Simulation summary

Mn3W3Si2 (R32) by MACE-MPA-0 (machine-learned potential) -> formation energy -0.19 eV per atom
Co2Si3 (cobalt silicide) (P-3m1) by r2SCAN meta-GGA -> formation energy -0.39 eV per atom
K2NaSbO4 (I-4) by r2SCAN meta-GGA -> formation energy -1.74 eV per atom
CuInAl4O8 (copper indium aluminum oxide) (F-43m) by HSE06 hybrid DFT (remark: doubtful: it includes the strain energy of another functional's geometry) -> formation energy -2.57 eV per atom
K2LaBiSe4 (P2/m) by r2SCAN meta-GGA -> formation energy -1.51 eV per atom
BaIn2SnO6 (R3) by SevenNet-l3i5 (machine-learned potential) -> formation energy -1.80 eV per atom
Pt5Au (P-62m) by r2SCAN meta-GGA -> formation energy 0.10 eV per atom
Pb3CdTe4 (Pmmm) by SevenNet-l3i5 (machine-learned potential) -> formation energy -0.38 eV per atom